We ran r²SCAN on interstitial carbon near the interfaces of SiO₂ with the two polar faces of 4H-SiC (model 3) (0.6 Å into the amorphous SiO2 from interface 2, the C face, (000-1), of 4H-SiC against SiO2, bonded to 1 C + 1 O at charge +2, bonded to 1 C + 1 H + 2 Si at charge -2) (remark: one site in one model; includes a wider rearrangement of the stack; the defect moves or rebonds away from this site; not converged with the cell's size; the same calculation in HSE06 missed its lab check) and found that its U_eff = E(q+1) + E(q−1) − 2E(q) at q = +1 is 0.65 eV and its U_eff = E(q+1) + E(q−1) − 2E(q) at q = 0 is 1.68 eV.